## NH2/NH-terminated β-Si3N4(0001) (6.0 NH2 nm⁻², 6.0 NH nm⁻²), band of the twist of NH2 bonded to Hf and Si (mixed with the rock of NH2 bonded to Hf and Si; the lower in wavenumber of 2 such; one mode per cell) at the reacting site after the step N-HfCl2(NH2)* + NH3 → N-HfCl(NH2)2* + HCl (earlier: HfCl4 binds at N-H and loses Cl as HCl, then NH3 replaces the grafted group's Cl with NH2, releasing HCl), 1.5 nm² cell
DFT (PBEsol) results
remark: not checked against measurements; the product may have lower forms; rough, from few k-points
IR intensity per cell summed over both in-plane directions: 18 km/mol

## α-cristobalite SiO2(101) with 4.9 single silanols per nm², band of the O-H stretch of weakly hydrogen-bonded OH bonded to Si (one mode per cell) at the reacting site before the step O-SiMe3* + MgCp2 → O-Mg(C5H5)* + Si(C5H5)Me3 (earlier: SiMe3(NMe2) binds at O-H and loses NMe2 as HNMe2), 1.6 nm² cell
rev-vdW-DF2 results
remark: not checked against measurements
IR intensity per cell with the field normal to the surface: 1.2 km/mol

## otherwise H-terminated Si(001)-2×1, band of the symmetric C-H stretch of CH3 bonded to Si (one mode per cell) at the reacting site after the step SiH3CH3(g) → SiH3* + CH3* (at the two atoms of one dimer (bare Si and bare Ge)), 2.4 nm² cell
r2SCAN+rVV10 results
remark: not checked against measurements; the product may have lower forms
IR intensity per cell with the field normal to the surface: 2.1 km/mol

## AlN(10-10) surface with each top-layer Al capped by one OH and each top-layer N by one H, band of the N-H stretch of weakly hydrogen-bonded NH bonded to three Al (the lower in wavenumber of 2 such; one mode per cell) at the reacting site after the step O-H* + MoO2Cl2 → O-MoO2Cl* + HCl, 0.9 nm² cell
r2SCAN+rVV10 results
remark: not checked against measurements; the product may have lower forms
IR intensity per cell with the field normal to the surface: 27 km/mol

## Ru(0001) (clean), band of the rock of CH3 bonded to three Ru (the higher in wavenumber of 2 such; one mode per cell) at the reacting site after the step OMe* → O* + CH3* (earlier: OMe is adsorbed alone), 1.0 nm² cell
r2SCAN+rVV10 results
remark: not checked against measurements; the product may have lower forms
IR intensity per cell with the field normal to the surface: 0.0 km/mol

## a-InGaZnO4 surface at a coverage of 6.9 OH/nm², band of the Si-N stretch of NH bonded to C and Si (mixed with the rock of SiH2 bonded to N and O; one mode per cell) at the reacting site before the step O-H* + O-SiH2(NHtBu)* → (O)2SiH2* + tBuNH2 (earlier: SiH2(NHtBu)2 binds at O-H and loses NHtBu as tBuNH2), 1.2 nm² cell
rev-vdW-DF2 results
remark: not checked against measurements; one small patch, and a learned potential made the glass
IR intensity per cell with the field normal to the surface: 4.9 km/mol

## Mo(110) (clean), band of the C-H stretch of CH bonded to two C and two Mo (4 modes per cell) at the reacting site before the step C5H5* + H* → CpH (earlier: CpH dissociates at a bond to H), 1.1 nm² cell
r2SCAN+rVV10 results
remark: not checked against measurements
IR intensity per cell with the field normal to the surface: 1.0 km/mol

## zincblende ZnS(110) surface with one H2S adsorbed per surface Zn atom and 1/3 of the molecules dissociated to SH + H, band of the rock of SH2 bonded to Zn (mixed with the wag of SH2 bonded to Zn; the lower in wavenumber of 2 such; 2 modes per cell) at the reacting site before the step S-H* + HfCl4 → S-HfCl3* + HCl, 1.2 nm² cell
r2SCAN+rVV10 results
remark: not checked against measurements
IR intensity per cell with the field normal to the surface: 3.4 km/mol

## hydroxylated monoclinic HfO2(-111), with 2.3 terminal OH and 2.3 bridging OH per nm², band of the bend of NH bonded to C and Hf (mixed with the symmetric Hf-O stretch of OH bonded to two Hf; skeletal bend at OH bonded to two Hf; the lower in wavenumber of 2 such; one mode per cell) at the reacting site after the step OH* + aniline → NHPh* + H2O, 1.3 nm² cell
rev-vdW-DF2 results
remark: not checked against measurements; the product may have lower forms; less sure, as it couples to atoms that were held
IR intensity per cell with the field normal to the surface: 31 km/mol

## Co(0001) (clean), band of the symmetric Co-Cl stretch of Cl bonded to three Co (mixed with the motion of the slab's own bonds; one mode per cell) at the reacting site after the step MoO2Cl2 → MoO2Cl* + Cl*, 0.8 nm² cell
DFT (PBEsol) results
remark: not checked against measurements; the product may have lower forms
IR intensity per cell with the field normal to the surface: 0.6 km/mol

## (0001)-oriented hexagonal La2O3 with a hydroxylated surface (OH coverage: 10.0 nm⁻²), band of the symmetric La-O stretch of OH bonded to Hf and two La (mixed with the skeletal bend at Hf bonded to three Cl and three O; one mode per cell) at the reacting site before the step O-HfCl3* + H2O → O-HfCl2(OH)* + HCl (earlier: HfCl4 binds at O-H and loses Cl as HCl), 1.2 nm² cell
rev-vdW-DF2 results
remark: not checked against measurements; one of several forms of this termination; less sure, as it couples to atoms that were held
IR intensity per cell with the field normal to the surface: 5.0 km/mol

## Ir(111) (clean), band of the symmetric C-H stretch of CH3 bonded to C (the higher in wavenumber of 2 such; one mode per cell) at the reacting site before the step ZnEt* → Zn* + Et* (earlier: ZnEt2 dissociates at its bond to Et), 1.0 nm² cell
r2SCAN+rVV10 results
remark: not checked against measurements; noisy force constants
IR intensity per cell with the field normal to the surface: 2.6 km/mol

## amorphous Al2O3 with 7.2 OH per nm², band of the bend of OH bonded to two Al (the 3rd highest in wavenumber of 4 such; one mode per cell) at the reacting site after the step O-H* + HfCl4 → O-HfCl3* + HCl, 1.1 nm² cell
DFT (PBEsol) results
remark: not checked against measurements; one small patch, and a learned potential made the glass; other bonds also changed, which the equation doesn't show; the product may have lower forms; rough, from few k-points
IR intensity per cell summed over both in-plane directions: 77 km/mol

## Cu(111) (clean), band of the bend of CH bonded to two C (the 5th highest in wavenumber of 8 such; 2 modes per cell) at the reacting site after the step aniline → NHPh* + H* (aniline dissociates at a bond to H), 0.9 nm² cell
rev-vdW-DF2 results
remark: not checked against measurements; the product may have lower forms
IR intensity per cell with the field normal to the surface: 0.1 km/mol